When substitutional Cl on the Si sublattice at the (211) twin boundary in C11b MoSi2 (substituting for Si 3.4 Å from the boundary plane, one solute atom per 0.85 nm²) is calculated with r²SCAN (remark: not checked against measurements), the segregation energy E_seg (zero: solute substituting in bulk MoSi2, negative: bound) is 0.10 eV.